Simulation summary

Calculations on the (100) facet of LiBaN [P42/mmc] with r²SCAN yield a surface energy of 0.57 J/m2.
Calculations on the (111) facet of TiVCo2SnBi [P-4m2] (non-spin-polarized) with r²SCAN yield a surface energy of 1.96 J/m2.
Calculations on the (11-20) facet of KCuIn2S4 [R3m] with r2SCAN+rVV10 yield a surface energy of 0.49 J/m2.
Calculations on the (100) facet of ScTi2Ni4Pd5 [P4/mmm] (non-spin-polarized) with r²SCAN yield a surface energy of 2.15 J/m2.
With r2SCAN+rVV10, we obtain for the (111) surface of YMgSiO4F [C2/c] a surface energy of 1.23 J/m2.
With r2SCAN+rVV10, we obtain for the (001) facet of CsSnSe2S [P-1] a surface energy of 0.18 J/m2.
Calculations on the (001) surface of CaPb3W4O16 [P-4] with r²SCAN yield a surface energy of 0.36 J/m2.
With r2SCAN+rVV10, we obtain for the (0001) facet of W2As3TeSe3 [P312] a surface energy of 0.14 J/m2.
With r²SCAN, we obtain for the (310) surface of MgW2N4 [Pnnm] a surface energy of 1.13 J/m2.
Calculations on the (100) surface of Zr16AsO31 [P1] with r²SCAN yield a surface energy of 1.04 J/m2.
Calculations on the (011) surface of Be2GaSi2N5 [C2221] with r²SCAN yield a surface energy of 2.47 J/m2.
Calculations on the (01-12) surface of Li4MgCdAs2Te [P3m1] with r2SCAN+rVV10 yield a surface energy of 0.56 J/m2.
Calculations on the (11-1) facet of MgZnO2 [P2/m] with r²SCAN (remark: perhaps lowered by a distortion) yield a surface energy of 0.76 J/m2.
With r²SCAN, we obtain for the (13-1) facet of Ag3PbZn2O6 [C2/m] a surface energy of 0.63 J/m2.
With r²SCAN, we obtain for the (10-10) facet of Si2O(BO3)2 [P321] a surface energy of 0.47 J/m2.
Calculations on the (0001) facet of SrI2 [P-3m1] with r2SCAN+rVV10 yield a surface energy of 0.08 J/m2.
With r²SCAN, we obtain for the (110) facet of BaLaAlSnO6 [F-43m] a surface energy of 1.40 J/m2.
With r²SCAN, we obtain for the (110) facet of inverse perovskite La3InN a surface energy of 1.01 J/m2.
With r²SCAN, we obtain for the (110) facet of HoNi2B2 [C2/c] (non-spin-polarized) a surface energy of 2.07 J/m2.
Calculations on the (001) facet of Cs3La8Ge7Se9 [Cm] with r²SCAN yield a surface energy of 0.27 J/m2.
Calculations on the (0001) facet of Ba13Au14Bi14 [P-3] with r²SCAN yield a surface energy of 0.57 J/m2.
Calculations on the (11-20) facet of KNa11Rh6F36 [P321] with r²SCAN yield a surface energy of 0.31 J/m2.
With r²SCAN, we obtain for the (011) facet of Na4TeO5 [P-1] a surface energy of 0.75 J/m2.
Calculations on the (110) facet of Rh2TaIn [I4/mmm] with r²SCAN yield a surface energy of 2.07 J/m2.
Calculations on the (110) surface of SrCa2Ti2O7 [Cmc21] with r²SCAN yield a surface energy of 1.21 J/m2.
With r²SCAN, we obtain for the (101) facet of kesterite-type Cu2ZnGeS4 a surface energy of 0.54 J/m2.
Calculations on the (10-11) facet of MgRh2Ga [P63/mmc] with r²SCAN yield a surface energy of 1.51 J/m2.
With r²SCAN, we obtain for the (0001) facet of Y7Ga16Pb [P6/mmm] a surface energy of 1.34 J/m2.
With r²SCAN, we obtain for the (023) facet of Ti3AlGeSi4 [Cmc21] a surface energy of 1.69 J/m2.
Calculations on the (114) facet of La2Bi [I4/mmm] with r2SCAN+rVV10 yield a surface energy of 0.95 J/m2.
Calculations on the (111) facet of CoNi2Al3Si4 [I4/mmm] (non-spin-polarized) with r²SCAN yield a surface energy of 1.43 J/m2.
With r²SCAN, we obtain for the (001) facet of BeSiB2P4 [I-4] (remark: may be polar) a surface energy of 1.69 J/m2.